Calculated properties

Within r2SCAN on r2SCAN+rVV10 geometries, reacted O3 (split into O (on Ge) and O2 (on Ge)) on clean Ge(100)-p(2×2) surface with asymmetric dimers (adsorbate coverage of 0.78 per nm²) (remark: other products may be lower) is found to have a shift of the vacuum level by the adsorbate (relative to the adsorbate-free surface) of 0.33 eV.

The reaction Si-N + HF → Si-F + H-N of one molecule with one Si-N bond in amorphous SiOCN with 11% H (modelled as Si40O40N18C10H14) (at one 1.73 Å bond picked for a low transition state, with the attacked Si bonded to 3 O and 1 N, and the leaving N to 1 H and 2 Si at angles of 116° and 116° to the bond) was studied in transition-state theory on r2SCAN+rVV10 (remark: not checked against measurements; the glass is a bond-switching model; the highest of 2 saddles; no tunnelling or back reaction), where its log10 of the prefactor in s⁻¹ (including the zero-point term, 25 °C) equals 11.7, its log10 of the rate constant in s⁻¹ (once the molecule is beside the bond, 400 °C) equals 7.2, its log10 of the rate per bond in s⁻¹ (in equilibrium with the gas at 1 bar, 400 °C) equals 5.6, its log10 of the prefactor in s⁻¹ (including the zero-point term, 400 °C) equals 12.3, its log10 of the rate constant in s⁻¹ (once the molecule is beside the bond, 900 °C) equals 9.5 and its log10 of the rate per bond in s⁻¹ (in equilibrium with the gas at 1 bar, 900 °C) equals 5.4.